a mean-field microkinetic model on optB88-vdW//rev-vdW-DF2 (worse than guessing on published processes) run on Rh growth on Rh(111) by thermal ALD with sequential exposures to Rh(hexafluoroacetylacetonate)(CO)2 and O2, doses: 10 Pa for 2 s then 100 Pa for 10 s, with 5 s purges, hfac: hexafluoroacetylacetonate (remark: this model missed its lab check; the model has no sink for the precursor's carbon, so any that stays limits growth; no growth of Rh, with solid C favoured; that may be false, as this functional puts deposition too far uphill) finished: net areal density of Rh atoms added per cycle at 100 °C = 0.00 atoms/nm²
a mean-field microkinetic model on optB88-vdW//rev-vdW-DF2 (worse than guessing on published processes) run on thermal ALD of RhSi on Si-terminated MnP-type RhSi(011) (axes b < a < c) from RhCl3, then SiH3CH3, doses: 10 Pa for 2 s then 100 Pa for 10 s, with 5 s purges (remark: this model missed its lab check; growth from the precursor alone may be false; saturation is unsure, as dense layers rebuild the surface; unlimited, CVD-like growth from an endless supply of gas, off the film's composition) finished: net areal density of Rh atoms added per cycle at 300 °C = 660 atoms/nm², net areal density of Si atoms added per cycle at 300 °C = 410 atoms/nm²